First-principles data

r²SCAN gives Rb2AgO(NO3) (No. 29) a formation enthalpy of -0.93 eV atom⁻¹.